- bare NiAl(110), ordered monolayer of the phosphonic acid C12H24F3O3P (R-PO(OH)2 → RPO3H* + ½ H2, R = 12,12,12-trifluorododecyl), 2.89 molecules per nm², 1 per cell: optB88-vdW on rev-vdW-DF2 geometries (remark: not checked against measurements) grafting energy per molecule from the vapour onto the ungrafted surface (favourable when negative) -3.86 eV
- amorphous In-Ga-Zn oxide (In:Ga:Zn = 1:3:6), In atom (bonded to 6 O; 3.71 Å from the defect) at interstitial H (charge +1; as a hydroxyl; nearest metals Zn at 2.4 Å, Zn at 2.4 Å, Zn at 2.5 Å, Ga at 2.6 Å and Zn at 2.6 Å): DFT-r2SCAN (remark: not checked against measurements; a learned potential made the glass; without the cell's charged background, about 0.2 eV higher per unit of positive charge; with the core hole its sign may differ) In 1s binding energy shift in the initial-state approximation, relative to the In mean in the pristine film 0.23 eV, In 1s binding energy shift without final-state effects, relative to the same atom in the absence of the defect 0.22 eV
- BiSbTe3 (space group P2/m, monoclinic), Pd substituting for Sb (Pd_Sb), ordered phase of the alloy: DFT-HSE06 (remark: an unsure finite-size correction; spin-orbit coupling matters here, and is left out; less sure for a partly filled d or f shell; a charge may not be stable; this method missed its lab check) transition level (3-/-) above Ev 0.46 eV, transition level (3-/-) below Ec 0.17 eV
- bare W(211) slab, recoil ejection of W from the surface, outermost W atom (8 W–W bonds to the surface) given a recoil energy of 10.59 eV along the outward normal, 0.98 nm² cell, 0 K, single trajectory: r²SCAN molecular dynamics magnetization integrated over the atomic spheres of the W at 195.63 fs 4.49 μB, magnetization integrated over the atomic spheres of the W at 249.63 fs 4.55 μB
- (2×2) phase of fcc-site O on Ir(111) at 1/4 ML coverage, surface Ir atom (bonded to 9 Ir, and to I of the adsorbate; 1.2 Å below the adsorbate-free surface's top heavy atom; one of 5 alike) beside reacted TiI4 (split into I3Ti (on Ir and O) and I (on Ir)), surface concentration Γ = 0.98 nm⁻²: r²SCAN ΔSCF on r²SCAN+rVV10 geometries (remark: its lab check passed, but had no case like this; other products may be lower) Ir 4f7/2 core-level binding energy (CLBE, Fermi-level reference, aligned to one measured peak) 60.44 eV, Ir 4f7/2 binding energy shift relative to the substrate peak -0.37 eV, initial-state Ir 4f7/2 chemical shift referenced to the substrate signal -0.44 eV, relaxation contribution to the Ir 4f7/2 chemical shift with respect to the substrate peak 0.07 eV
- low-density a-InGaZnO4 (ρ = 4.75 g/cm³), random O atom, defect-free: LAK with a full core hole on r²SCAN geometries (remark: such values missed their lab check; a learned potential made the glass) centre of gravity of the oxygen K-edge absorption spectrum over 528–548 eV, with 1 eV broadening and calibration to the measured peak of ZnO, averaged across 64 sites 538.47 eV, normalized first moment of the O K-edge XAS over 528–548 eV (1 eV broadening, energy axis aligned to the experimental ZnO peak, lowest of 64 sites) 537.98 eV, max E_centroid across 64 sites for O K-edge XAS (528–548 eV, 1 eV broadening, calibrated on the measured ZnO peak) 539.13 eV, dispersion (1 s.d.) of oxygen K-edge X-ray absorption centroids across 64 sites 0.21 eV, normalized first moment of the O K-edge XAS (528 to 548 eV, 1 eV broadening, aligned to the measured ZnO peak), averaged across the 7 sites with bonds to 2 Ga and 1 Zn 538.55 eV, normalized first moment of the O K-edge XAS (528 to 548 eV, 1 eV broadening, aligned to the measured ZnO peak), averaged across the 9 sites with bonds to 2 In and 1 Ga 538.43 eV
- a-In-Ga-O (cation ratio In:Ga = 3:1), O atom (neighbours In at 2.15 Å (which has 5 O), In at 2.20 Å (4 O), In at 2.22 Å (6 O), In at 2.40 Å (6 O); 3.27 Å from the defect) at an O vacancy holding one H (charge 0; as H on metal; the missing O was bonded to 2 In and 1 Ga; nearest metals In at 2.0 Å, Ga at 2.2 Å, Ga at 2.9 Å, In at 3.3 Å and In at 3.6 Å): LAK on r²SCAN geometries (remark: a learned potential made the glass; it may ionize in a larger cell; this form is never the stable one in HSE06) spin-up minus spin-down s-electron count in the atomic PAW sphere 0.011 electrons, p component of the local spin magnetization in the PAW sphere 0.055 electrons
- Ti at the coincidence interface of Ir(111) with Ti(0001), 1 solute per 1.02 nm², 16:13 surface unit cell match, twist angle 13.9°, Ti strain 2.7% and 2.7%: DFT-PBEsol (remark: the same calculation in r2SCAN missed its lab check; an idealized interface, with no sites tried inside the Ti; the interface's composition is only metastable; the conductor would break within itself first) change in ideal work of separation per segregant atom, Rice-Wang thermodynamic model, segregant on the Ti fracture surface (negative if embrittling) 3.43 eV
- clean β-Si3N4(0001) surface, C atom (bonded to H, 2 C and Ru; one of 7 alike) of intact adsorbed RuCp2, surface concentration Γ = 0.67 nm⁻²: PBEsol ΔSCF on r²SCAN+rVV10 geometries (remark: its lab check passed, but had no case like this; the surface is metastable, as it has a lower form; partly dissociated, with a bond stretched by over 18%) C 1s core-level binding energy (CLBE, from the surface's pre-adsorption vacuum level, aligned to one measured peak) 290.88 eV
- wurtzite GaN (space group P63mc), Mg on Ga's site next to a vacancy of Ga, net spin 3 μB at charge -1 and 2 μB at charge -2: HISS (remark: the spin is unsure; the pair isn't bound at some charges; such values missed their lab check) Franck–Condon energy EFC in final charge state -1, from the ground-state geometry of initial charge state -2 0.68 eV, S (q = -1, from the q = -2 geometry) 16, effective vibrational quantum ħΩ at charge -1 along the generalized coordinate Q between charge states -1 and -2 37 meV, Franck–Condon energy EFC in final charge state -2, from the ground-state geometry of initial charge state -1 0.72 eV, S (q = -2, from the q = -1 geometry) 16, effective vibrational quantum ħΩ at charge -2 along the generalized coordinate Q between charge states -1 and -2 39 meV
- (111) face of bare aluminum, ordered monolayer of the thiol C12H26S (R-SH → RS* + ½ H2, R = dodecyl), 1-molecule cell, 3.63 molecules/nm²: BEEF-vdW on rev-vdW-DF2 geometries (remark: not checked against measurements; a thicker slab binds a little more weakly) grafting energy per molecule from the vapour onto the ungrafted surface (favourable when negative) -1.88 eV
- Ge(100)(2×1) with two F atoms per dimer (one on each Ge), etch step (*Ge)2(*GeF)GeF + NH3(g) → (*Ge)2(*GeF)Ge(NH2) + HF(g) (NH3 replacing F), simulation cell of 1.28 nm²: r²SCAN+rVV10 (remark: not checked against measurements) E_ads of the reactant (negative if bound) -0.94 eV, reaction energy from separated reactants to separated products 0.24 eV, overall reaction energy at the best site identified (reactants and products both separated) 0.18 eV, reaction energy before product desorption (relative to isolated reactants) -0.49 eV, E_des of the gaseous product 0.74 eV
- protolysis reaction ScBr3(g) + CH3C(O)OH(g) → Sc(CH3C(O)O)Br2(g) + HBr(g): ωB97X-D3(BJ) Sc–Br interatomic distance for the bond that reacts in the first reactant 2.41 Å, MBO(Sc–Br) for the reacting bond in the first reactant 1.12, net charge on the Sc atom in reactant 1 by Hirshfeld partitioning 0.59 e, internuclear distance of the reacting H–O bond in the second reactant 0.97 Å, H–O Mayer bond order in the second reactant (reacting bond) 0.95
- fluorinated β-Ga2O3(010), with 11.6 F per nm², ligand transfer F* + AlCl(CH3)2 → Cl* + AlF(CH3)2, which hands Cl to a top Ga atom (originally bonded to 3 F and 2 O), 1.37 nm² cell: RPBE//r²SCAN+rVV10 (remark: r2SCAN+rVV10 missed its lab check on barriers; a higher saddle may lie on the way; a lower path may exist; a more strongly bound state lies off this path; the ligand ends on another atom; the surface is metastable, as it has a lower form) effective activation energy Ea,eff (largest uphill climb from any state to a later one, desorption included) 0.41 eV
- SiHCl3* dissociation into SiCl3* and H* on Si-terminated TaSi2(10-12) with 15.7 preadsorbed F atoms per nm², in-plane cell area 1.53 nm²: harmonic transition-state theory on r²SCAN+rVV10//rev-vdW-DF2 (remark: the same calculation in rev-vdW-DF2 missed its lab check on clean surfaces' barriers; the layer has a lower arrangement that the search missed; the surface itself rearranges; counts from the reactant's rearranged layer; the top may be too high, as its layer is in a higher form than the reactant's; the search may have missed a lower arrangement of the layer; may include a further rebuilding of the surface; may be too fast, as any rise to the separated fragments isn't counted) log₁₀ of the reaction probability per gas-surface collision at 300 °C, without blocking by the layer -19.8
- (101) face of α-cristobalite (SiO2) bearing 4.9 single silanols (≡Si–OH) per square nanometre, reaction Ga-O-H* + InMe3 → Ga-O-InMe2* + CH4 (next cycle's ligand exchange; following O-H* + GaMe3 → O-GaMe2* + CH4 and then O-GaMe2* + H2O → O-GaMe(OH)* + CH4 and then O-GaMe(OH)* + H2O → O-Ga(OH)2* + CH4; the grafted Ga is bonded to one O and one OH of the surface), in-plane supercell area of 1.63 nm²: r²SCAN+rVV10 (remark: the reference surface relaxed to a lower form; the starting fragment isn't quite the equation's; charges from the smooth valence density) q_Bader(reacting In) at the TS 1.34 e, q_Bader(reacting C) at the TS -0.46 e
- aqueous cleavage of the Si-O bond of Si(OH)-O at a corner of the prism Si6O9, on the edge between its two triangles, whose other corners bear H (a cluster model of SiO2) by water (helped by H3PO4), associative attack at 1 molar etchant, with 3 more water molecules included explicitly: PBE0-D3(BJ)/SMD//B3LYP-D4 (remark: this method missed its lab check) Gibbs free energy of the product complex relative to the separated reactants at 25 °C 17.2 kJ mol⁻¹
- a free-standing (100) film of 6 cation layers cut from antipolar orthorhombic (Pbca) Hf0.5Zr0.5O2, indexed on a 10.0 × 5.2 × 5.1 Å cell, Hf and Zr in alternate planes, with 1 NH3 taken up on each face per 27 Å² cell: HSE06 on r²SCAN+rVV10 geometries (remark: this method missed its lab check; sensitive to the arrangement of H; the k-mesh can miss a band edge) depth of the bulk valence band maximum below the average of the two surface vacuum levels 6.50 eV
- Ga vacancy decorated with H near the interface of a Si3N4 overlayer on the polar faces of Al0.25Ga0.75N, Al0.25Ga0.75N side of interface 1 with Si3N4 (Al0.25Ga0.75N(0001), metal polarity), distance 3.2 Å: DFT-r2SCAN (remark: one site in one model; not checked against measurements) energy gained by moving H from an interstitial site 5.8 Å into Al0.25Ga0.75N to the bound site, EF at the gap centre of Al0.25Ga0.75N 2.93 eV, binding energy of H (positive for bound) referenced to the H interstitial 5.8 Å deep in Al0.25Ga0.75N, EF at the conduction-band minimum of Al0.25Ga0.75N 2.86 eV
- Ni3Si (trinickel silicide) (space group Pm-3m, cubic), Nb substituting for Si (Nb_Si): DFT-r2SCAN q_Bader(Nb) 1.29 e, local magnetic moment on Nb 0 μB, relaxation volume 6.8 Å^3, minimum Nb-Ni distance 2.50 Å
- O-vacancy defect in a-In-Ga-Zn-O of metal composition In:Ga:Zn = 2:1:1 (atomic), mean over 4 sampled sites with 1 In + 2 Ga around O, Fermi level at the conduction band bottom, relative to ½O2: DFT-HSE06 (remark: a learned potential made the glass; not checked against measurements) ΔEf (charge +2) 2.85 eV
- WSi2 (tungsten disilicide) (space group I4/mmm, tetragonal), Fe substituting for Si (Fe_Si): DFT-r2SCAN (remark: not checked against measurements; may not be converged with the cell's size) dissolution energy of Fe with elemental bulk Fe and Si as reference states 1.60 eV
- reaction Cu(hfac)(vtms)* → Cu(hfac)* + vtms* on Al/Cu-terminated θ-CuAl2(101), hfac: hexafluoroacetylacetonate, vtms: vinyltrimethylsilane, SiC5H12: harmonic transition-state theory on optB88-vdW//rev-vdW-DF2 (remark: the same calculation in rev-vdW-DF2 missed its lab check on barriers) log10 of the forward rate coefficient in s⁻¹ at 200 °C 10.5, log10 of the forward rate coefficient in s⁻¹ at 300 °C 10.9, log10 of the forward rate coefficient in s⁻¹ at 400 °C 11.3, log10 of the reverse rate constant in s⁻¹ at 300 °C, per site at unit coverages 4.9, reactive sticking coefficient at 300 °C (log10) 0.0
- excess W atom dissolved in methylated organosilicate (SiCOH), one –CH3 per Si, 0 charge state, average over supercells: r²SCAN+rVV10 on r²SCAN geometries (remark: not checked against measurements; the glass is a bond-switching model; a saddle is unconfirmed; a lower path may be missing; an electronic state is unsure) barrier to diffuse 10 Å from its lowest-energy site 4.46 eV